First-principles data

## CsAsIF3 (C2/m)
r2SCAN results
E$_{f}$: -2.2 eV atom⁻¹

## monoclinic Sr$_{4}$TiMo$_{3}$O$_{12}$ (P2/m)
r²SCAN+U results
E$_{f}$: -2.8 eV atom⁻¹

## tetragonal ScMg$_{4}$Cu$_{5}$ (P4/mmm)
r2SCAN results
E$_{f}$: -0.1 eV atom⁻¹

## La3IrGe3 (C2/m)
r2SCAN results
E$_{f}$: -0.9 eV atom⁻¹

## triclinic C$_{19}$H$_{17}$NaO$_{19}$Zn$_{3}$ (P1)
r²SCAN+rVV10 results
E$_{f}$: -0.9 eV atom⁻¹

## tetragonal BaPd$_{4}$Ga$_{4}$ (I4/m)
r2SCAN results
E$_{f}$: -0.7 eV atom⁻¹

## monoclinic NH$_{4}$Sm(C$_{2}$O$_{4}$)(SO$_{4}$)·H$_{2}$O (P2$_{1}$/c)
r²SCAN+rVV10 results
E$_{f}$: -1.5 eV atom⁻¹

## monoclinic BaAu$_{2}$Al$_{3}$ (C2/m)
r2SCAN results
E$_{f}$: -0.6 eV atom⁻¹

## triclinic C$_{15}$H$_{19}$IN$_{2}$O$_{2}$S (P$\bar{1}$)
r²SCAN+rVV10 results
E$_{f}$: -0.2 eV atom⁻¹

## hexagonal ZrSnS$_{2}$ (P6$_{3}$/mmc)
r2SCAN results
E$_{f}$: -1.2 eV atom⁻¹

## monoclinic AlAgIrLa2 (P2_1/m)
r2SCAN results
E$_{f}$: -0.6 eV atom⁻¹

## monoclinic barium hydroxystannate (BaSn(OH)$_{6}$) (P2$_{1}$/c)
r2SCAN results
E$_{f}$: -1.6 eV atom⁻¹

## cubic cesium hexabromoselenate (Cs$_{2}$SeBr$_{6}$) (Fm$\bar{3}$m)
r²SCAN+rVV10 results
E$_{f}$: -1.1 eV atom⁻¹

## cubic CsCrN$_{2}$ (Fd$\bar{3}$m)
r2SCAN results
E$_{f}$: -0.6 eV atom⁻¹

## Sr3Mn2AmO8 (Amm2)
r²SCAN+U results
E$_{f}$: -2.8 eV atom⁻¹

## tetragonal MnPd$_{6}$Te (P4/mmm)
r2SCAN results
E$_{f}$: -0.3 eV atom⁻¹

## CePd2Ga (Pnma)
r2SCAN results
E$_{f}$: -0.9 eV atom⁻¹

## orthorhombic Mn$_{3}$ClF$_{5}$ (Cmmm)
r²SCAN+U results
E$_{f}$: -2.7 eV atom⁻¹

## Ba3Pb(SO4)4 (Pm)
r2SCAN results
E$_{f}$: -2.2 eV atom⁻¹

## cubic Y$_{4}$RuAl$_{12}$ (Im$\bar{3}$m)
r2SCAN results
E$_{f}$: -0.5 eV atom⁻¹

## cubic V$_{2}$MnCo$_{3}$Ga$_{2}$ (Pn$\bar{3}$m)
r2SCAN results
E$_{f}$: -0.3 eV atom⁻¹

## tetragonal Rh$_{3}$PdPt$_{12}$ (P4/mmm)
r2SCAN results
E$_{f}$: 0.0 eV atom⁻¹

## orthorhombic Pt$_{2}$GaAl$_{3}$ (Pmc2$_{1}$)
r2SCAN results
E$_{f}$: -0.8 eV atom⁻¹

## orthorhombic Sr$_{3}$Pd$_{2}$Sn$_{7}$ (Cmmm)
r2SCAN results
E$_{f}$: -0.6 eV atom⁻¹